DFT results

## Ca2Pd2Ag (100) surface [No. 71], thickness t = 8.9 Å
LDA results
remark: doubtful: it includes the strain energy of another functional's geometry
specific surface energy: 1.12 J/m2